Compound  System  Theory  Reacting Hf-N distance at the transition state [Å]  Reacting N-W distance at the transition state [Å]
pristine W(110)  reaction Hf(NMe2)4 → Hf(NMe2)3* + NMe2* (Hf(NMe2)4 = tetrakis(dimethylamido)hafnium) at a full inhibitor layer of butyl(dimethylamino)dimethylsilane (bound by SiMe2(nBu)(NMe2) → SiC8H20N* + ½ H2; 2.0 per nm²), surface cell area 1.48 nm²  r²SCAN+rVV10  3.21  2.15